Calculated properties

formula & symmetry & theory & result \\
\hline
HfNiPtPd & Pmmm & r2SCAN & electron-phonon coupling constant λ 0.052; electrons' mean free path at 300 K 62.29 nm \\
IrMgZn & I4mm & r2SCAN & resistivity times mean free path, ρλ (in the basal plane) 16.20 10⁻¹⁶ Ω m²; resistivity times mean free path, ρλ (along c) 11.73 10⁻¹⁶ Ω m² \\
ICl & Cm & DD-PBE0 & calculated band gap 2.96 eV \\
PdY & Cmcm & AM05 & volume 21.6 Å³/atom \\